r2SCAN+U gives Co2 O7 V2 (space group P21/c) (remark: without scattering by spins) a κL along a at 300 K (BTE, r2SCAN+U) of 5.15 W m⁻¹ K⁻¹, a κ_lat,b (300 K, BTE, r²SCAN+U) of 6.08 W m⁻¹ K⁻¹, a phonon thermal conductivity in the c direction at 300 K from the BTE with r2SCAN+U force constants of 5.55 W m⁻¹ K⁻¹, a maximum directional κL at 300 K from the r2SCAN+U phonon Boltzmann transport equation of 6.08 W m⁻¹ K⁻¹ and an average κL at 300 K without isotope scattering (r2SCAN+U, phonon BTE) of 5.64 W m⁻¹ K⁻¹.

DFT (r2SCAN) gives As1 N3 Th3 (space group R-3) a G of 50 GPa and an elastic modulus of 129 GPa.

DFT (r2SCAN) gives Gd5 Mo2 O12 (space group C2/m) a volume per atom of 13.7 Å³ per atom.

DFT (r2SCAN) gives In6 Pd1 Sr1 (space group P4/mmm) a ratio of the second-largest to the largest principal plasma energy of 1, a flat-surface absorptance averaged over the solar spectrum of 34 %, a daylight transmittance at a film thickness of 10 nm of 19 %, a −ε1/ε2 at 532 nm of 0.376, a reflectance (532 nm) of 63 % and a difference in reflectivity between polarization directions at a wavelength of 532 nm of 7 points.

DFT (r2SCAN) predicts that thiospinel CuTi2S4 has a G of 41 GPa and an elastic modulus of 108 GPa.

DFT (r2SCAN) predicts that Ge2 Li1 Pd1 Y1 (space group I-4m2) has a volume per atom of 17.8 Å³ per atom.

r2SCAN+DMFT at 600 K with a fixed double counting predicts that Fe5Co4Ge (space group R-3m) (double counting: fixed, bands: r2scan, kelvin: 600) has a resistivity change with the assumed scattering rate scaled by 0.1 of 4 %, a paramagnetic PF (DMFT, 600 K) of 1.4 μW/(cm K²) and a paramagnetic DMFT electronic thermal conductivity at 600 K of 12.1 W m⁻¹ K⁻¹.

hybrid DFT (HSE06) predicts that monoclinic LaBO3 has a calculated bandgap of 6.25 eV.

r2SCAN+rVV10 gives the (001) surface of SrBiSe2F (space group P4/nmm) an ionisation energy of 5.38 eV.

isotropic Eliashberg theory in r2SCAN predicts that Ag3 Al5 (space group R3m) (spin-orbit: if heavy) has a superconducting critical temperature Tc from the isotropic Eliashberg equations of 0.0 K.

DFT (r2SCAN) predicts that Ba2 Bi1 In1 Se5 (space group Cmc21) has a high-frequency dielectric constant ε∞ of 7.35.

DFT (r2SCAN) gives O1 Zr3 (space group R32) a G of 67 GPa and an elastic modulus of 173 GPa.

Boltzmann equation in r2SCAN+rVV10 predicts that Na2MgTe2 (space group Ibam) has a r2SCAN+vdW average phonon linewidth-to-frequency ratio at 300 K of 12.1 %.

r2SCAN with independent particles and HSE06's gap, where absorption reaches 1 per μm gives ordered Mg0.75Zn0.25S (space group P-43m) a photon energy at which the absorption coefficient reaches 1 μm⁻¹ of 4.12 eV.

r2SCAN+rVV10 gives La4 Te3 Zn1 (space group Pm-3m) a heat of formation of -1.43 eV/atom.

r2SCAN0 gives rock-salt SrO (space group Fm-3m) a calculated bandgap of 5.85 eV. In the lab, SrO (Fm-3m) shows a band gap of 5.8 eV.

r2SCAN+rVV10 predicts that the (110) surface of Cu2ZnSiSe2S2 (space group C2) has a γ_surf of 0.62 J m-2.

r2SCAN+D4 gives HfSeS (space group P3m1) a K0 of 32 GPa.

phonons at Γ and the response to a field (r2SCAN) predicts that half-Heusler ZrCoSb has a static permittivity entered in the AMSET transport calculation of 26.3 and an effective polar phonon frequency in energy units of 36 meV.

DFT (r2SCAN) gives Ca5Hg3 (space group I4/mcm) a K0 of 32 GPa.

an optimally tuned hybrid with spin-orbit coupling predicts that SrCu2GeS4 (space group P3221) has a calculated bandgap of 2.66 eV. As measured, SrCu2GeS4 (trigonal) has a band gap of 2.8 eV.

DFT (r2SCAN) gives Se1 Si2 (space group Cmcm) a λ (r2SCAN, electron doping of 0.05 e/atom) of 0.34, a logarithmic average phonon frequency ω_log at a doping of 0.05 electrons per atom in r2SCAN of 17.4 meV, a superconducting Tc from an anisotropic r2SCAN calculation with 0.05 extra electrons/atom of 0.2 K and a r2SCAN-calculated critical temperature for superconductivity at an electron doping level of 0.05 per atom of 0.2 K.

r2SCAN+U predicts that Ni4 O8 Sr1 (space group R-3m) has a calculated minimum direct band gap of 0.52 eV and a calculated electronic band gap Eg with SOC included of 0.52 eV.

AMSET without the carriers' screening of phonons (r2SCAN's bands fitted to HSE06's, with spin-orbit coupling) gives Mg4TeSe3 (space group Pmn21) (temperature: 900, bands: hse06, carriers: electrons, doping: 19) an AMSET-calculated electron mobility μe at 900 K of 38 cm² V⁻¹ s⁻¹, an AMSET-calculated n-type mobility at 900 K along the axis with the second-highest mobility of 37 cm² V⁻¹ s⁻¹, a fraction of electron scattering due to polar phonons in the pure crystal at 900 K of 95 %, a polar optical phonon scattering rate of electrons in the pure crystal at 900 K of 194.4 per ps, an electron mobility at n = 10¹⁹ cm⁻³ and 900 K (AMSET) of 32 cm² V⁻¹ s⁻¹ and an electrical conductivity σ calculated with AMSET for 10¹⁹ cm⁻³ electron doping at 900 K of 51 S/cm.